According to rev-vdW-DF2//r2SCAN+rVV10, an inhibitor layer of phenylphosphonic acid (bound by PhPO3H2 + OH* → PC6H6O3* + H2O) on SiOCH model surface of methylated a-SiO2 (2.8 Si-CH3/nm², 1.4 OH/nm²) (1.45 nm² cell) (remark: r2SCAN+rVV10 missed its lab check on layers' densities and losses; another form might fill its gaps; one patch of a glass that a learned potential made; the slab may have a lower form) has a reaction energy per added molecule (from 0 to 0.7 per nm²) of -0.44 eV. According to rev-vdW-DF2//r2SCAN+rVV10, an inhibitor layer of benzoic acid (bound by PhCOOH → C7H5O2* + ½ H2) on bare TiN(100) (1.78 nm² cell) (remark: r2SCAN+rVV10 missed its lab check on layers' densities and losses; its electronic state is in doubt) has a reaction energy per added molecule (from 0 to 0.6 per nm²) of -2.25 eV. According to optB88-vdW//r2SCAN+rVV10, an inhibitor layer of (3-aminopropyl)triethoxysilane (bound by APTES + H* → SiC7H18NO2* + C2H6O) on non-crystalline HfO2 with 6.7 surface OH groups per square nanometer (1.19 nm² cell) (remark: r2SCAN+rVV10 missed its lab check on layers' densities and losses; one patch of a glass that a learned potential made) has a reaction energy per added molecule (from 0 to 0.8 per nm²) of -1.91 eV. According to r2SCAN+rVV10, an inhibitor layer of ethanol (bound by EtOH → C2H5O* + ½ H2) on bare cubic TaN(100), distorted (1.54 nm² cell) (remark: this method missed its lab check on layers' densities and losses; its electronic state is in doubt) has a reaction energy per added molecule (from 0 to 0.6 per nm²) of -2.03 eV. At the HSE06-D3(BJ)//r2SCAN+rVV10 level, an inhibitor layer of trimethoxy(propyl)silane (bound by Si(nPr)(OMe)3 + H* → SiC5H13O2* + CH4O) on wurtzite CoO(0001) with 5.7 bridging OH per nm² (a model of cobalt's native oxide) (1.40 nm² cell) (remark: r2SCAN+rVV10 missed its lab check on layers' densities and losses) shows a reaction energy per added molecule (from 0 to 0.7 per nm²) of -1.06 eV. According to r2SCAN+rVV10, an inhibitor layer of (dimethylamino)trimethylsilane (bound by SiMe3(NMe2) → SiC5H14N* + ½ H2) on bare Ru(10-10) (0.92 nm² cell) (remark: this method missed its lab check on layers' densities and losses) has a reaction energy per added molecule (from 0 to 1.1 per nm²) of -1.75 eV. According to optB88-vdW//r2SCAN+rVV10, an inhibitor layer of dichlorodimethylsilane (bound by SiMe2Cl2 → SiC2H6Cl* + Cl*) on clean (111) surface of copper (1.48 nm² cell) (remark: r2SCAN+rVV10 missed its lab check on layers' densities and losses; this layer may not form) has a reaction energy per added molecule (from 0 to 0.7 per nm²) of -0.75 eV.